Simulation summary

Calculations on a 2D sheet of Sb2S3 with r2SCAN meta-GGA yield an E_vac − E_CBM of 4.1 eV.
Calculations on the (11-20) surface of InAsF6 (R-3) (3.8 Å film) with r2SCAN meta-GGA yield an E_vac − E_CBM of 3.3 eV.
With HISS, we obtain for a (010) slab of MgCd4Se5 (parent-cubic {110} orientation, thickness of about 9 Å, with replacement of the outermost selenium by tellurium) an E_vac − E_CBM of 3.5 eV.
Calculations on the (110) surface plane of zinc-blende BePo (thickness t = 12.3 Å) with LAK yield an E_vac − E_CBM of 3.0 eV.
With rVV10, we obtain for a 2D sheet of W5S7Se3 (Cm) (number of layers: 1) (remark: doubtful) an E_vac − E_CBM of 3.8 eV.
With r2SCAN+D3(BJ), we obtain for a 2D sheet of Y2OBr2 (C2/m) (2-layer slab) an E_vac − E_CBM of 4.2 eV.
With r2SCAN meta-GGA, we obtain for the (0001) surface plane of α-quartz SiO2 (P3_221) (thickness t = 5.5 Å) an E_vac − E_CBM of 4.4 eV. Experimentally, SiO2 (amorphous) has an electron affinity of 0.9 eV (300 K, approximate).
With r2SCAN meta-GGA, we obtain for the (10-10) surface plane of TlBr (P6_3/mmc) (thickness t = 11.6 Å) an E_vac − E_CBM of 2.4 eV.
Calculations on the (101) surface of LaRhAsF (P4/nmm) (7.3 Å film) with HSE06 hybrid DFT yield an E_vac − E_CBM of 2.7 eV.
Calculations on the (11-20) surface plane of Na2CdSTe (P3m1) (thickness t = 4.6 Å) with MS-PBEl yield an E_vac − E_CBM of 2.0 eV.
Calculations on the (010) surface plane of Pb4AsI5 (C2/m) (thickness t = 8.9 Å) with LAK yield an E_vac − E_CBM of 3.7 eV.
With r2SCAN meta-GGA, we obtain for the (010) surface plane of MgCd2O3 (Cc) (thickness t = 10.4 Å) an E_vac − E_CBM of 4.4 eV.
Calculations on the (100) surface plane of In4GaAs4Sb (I-4m2) (thickness t = 6.5 Å) with r2SCAN meta-GGA yield an E_vac − E_CBM of 4.5 eV.
Calculations on the (010) surface plane of Cu2HgSiS3Se (Cm) (thickness t = 3.9 Å) with r2SCAN meta-GGA yield an E_vac − E_CBM of 4.7 eV.
With DFT (PBEsol), we obtain for a 2D sheet of InSiS3 an E_vac − E_CBM of 4.3 eV.
With DFT-LDA, we obtain for the (100) surface plane of Si2CSn (Fmm2) (thickness t = 5.5 Å) an E_vac − E_CBM of 4.7 eV.
With HSE06 hybrid DFT, we obtain for a Cl substitutional on Br in a sheet of ZrS2Br2 (6.25% Cl-doped) (remark: doubtful: the result may have an error that comes from the set-up or the analysis) an E_vac − E_CBM of 4.3 eV.
Calculations on the (11-20) surface plane of Pb2SnSTe2 (P3m1) (thickness t = 4.4 Å) with HISS yield an E_vac − E_CBM of 3.3 eV.
With DFT-LDA, we obtain for the (010) surface plane of Ba2SiO4 (P2_1/m) (thickness t = 14.2 Å) an E_vac − E_CBM of 2.1 eV.
Calculations on the (100) surface plane of YAuO (P4/nmm) (thickness t = 9.5 Å) with r2SCAN+rVV10 yield an E_vac − E_CBM of 3.5 eV.
With AM05, we obtain for the (10-10) surface of MgCd2Zn3S6 (P31m) (5.9 Å film) an E_vac − E_CBM of 3.4 eV.
With HISS+SOC, we obtain for the (001) surface plane of In2HfCl2Br4 (C2/m) (thickness t = 17.9 Å) an E_vac − E_CBM of 3.2 eV.
Calculations on the (100) surface plane of In2AlPSb2 (I-4m2) (thickness t = 4.4 Å) with DFT-LDA yield an E_vac − E_CBM of 4.2 eV.
With HSEsol, we obtain for the (010) surface of InAlN2 (Pna21) (16.6 Å film) an E_vac − E_CBM of 3.8 eV.
Calculations on the (100) surface plane of Pb3S2Se (Immm) (thickness t = 4.2 Å) with HSEsol+SOC yield an E_vac − E_CBM of 3.4 eV.
Calculations on the (11-20) surface plane of ZrPd2O6 (P-31m) (thickness t = 10.2 Å) with DFT (PBEsol) yield an E_vac − E_CBM of 6.4 eV.
Calculations on the (110) surface plane of Sc2CrF8 (C2/m) (thickness t = 10.2 Å) with r2SCAN meta-GGA yield an E_vac − E_CBM of 4.1 eV.
Calculations on the (100) surface plane of MgSe2 (C2/m) (thickness t = 9.2 Å) with MS0 yield an E_vac − E_CBM of 4.9 eV.
With DFT (PBEsol), we obtain for the (001) surface plane of rock-salt NaH (thickness t = 14.3 Å) an E_vac − E_CBM of 0.9 eV.
With HSE12, we obtain for the (10-10) surface plane of CdSnCl6 (R-3) (thickness t = 9.0 Å) an E_vac − E_CBM of 5.5 eV.
Calculations on the (11-20) surface plane of Mg2STe (R3m) (thickness t = 10.6 Å) with PBEsol+SOC yield an E_vac − E_CBM of 3.4 eV.
With HSE06 hybrid DFT, we obtain for the (001) surface plane of HgPb2Br4 (C2/m) (thickness t = 14.4 Å) an E_vac − E_CBM of 4.1 eV.